We ran r2SCAN meta-GGA on FeMnYO4 [Pnma] and found that its elongation of the equilibrium shape is 1.11, its flatness of the equilibrium shape is 1.05, its share of the equilibrium shape on its main form of face is 39 %, its mean surface energy of the equilibrium shape is 1.10 J/m², its formation energy of a 5 nm particle is -2.416 eV per atom and its sphericity of the equilibrium shape is 0.92. When PdKRbTeO5 [C2/m] is calculated with r2SCAN meta-GGA, the elongation of the equilibrium shape is 2.44, the flatness of the equilibrium shape is 1.29, the share of the equilibrium shape on its main form of face is 28 %, the mean surface energy of the equilibrium shape is 0.47 J/m², the formation energy of a 5 nm particle is -1.248 eV per atom and the sphericity of the equilibrium shape is 0.82. When dhcp lanthanum [P63/mmc] is calculated with r²SCAN+rVV10, the elongation of the equilibrium shape is 1.01, the flatness of the equilibrium shape is 1, the share of the equilibrium shape on its main form of face is 41 %, the mean surface energy of the equilibrium shape is 0.91 J/m², the formation energy of a 5 nm particle is 0.256 eV per atom and the sphericity of the equilibrium shape is 0.96. When Tb2Co7B3 [P6/mmm] is calculated with r2SCAN meta-GGA, the elongation of the equilibrium shape is 1, the flatness of the equilibrium shape is 1.07, the mean surface energy of the equilibrium shape is 2.29 J/m², the formation energy of a 5 nm particle is -0.122 eV per atom and the sphericity of the equilibrium shape is 0.97. When Bi2Sr3O [Cmcm] is calculated with r²SCAN+rVV10, the elongation of the equilibrium shape is 1.02, the flatness of the equilibrium shape is 1.18, the share of the equilibrium shape on its main form of face is 21 %, the mean surface energy of the equilibrium shape is 0.67 J/m², the formation energy of a 5 nm particle is -1.503 eV per atom and the sphericity of the equilibrium shape is 0.95. We ran r2SCAN meta-GGA on Cu3YO4 [Pm-3n] and found that its elongation of the equilibrium shape is 1, its flatness of the equilibrium shape is 1, its mean surface energy of the equilibrium shape is 0.93 J/m², its formation energy of a 5 nm particle is -1.542 eV per atom and its sphericity of the equilibrium shape is 0.95. When K3Ir9In3Sn8 [P3m1] is calculated with r²SCAN+rVV10, the elongation of the equilibrium shape is 1, the flatness of the equilibrium shape is 3.71, the share of the equilibrium shape on its main form of face is 67 %, the mean surface energy of the equilibrium shape is 0.47 J/m², the formation energy of a 5 nm particle is -0.004 eV per atom and the sphericity of the equilibrium shape is 0.67. We ran r2SCAN meta-GGA on thortveitite-type scandium disilicate and found that its elongation of the equilibrium shape is 1.12, its flatness of the equilibrium shape is 1.34, its share of the equilibrium shape on its main form of face is 46 %, its mean surface energy of the equilibrium shape is 1.20 J/m², its formation energy of a 5 nm particle is -3.325 eV per atom and its sphericity of the equilibrium shape is 0.89.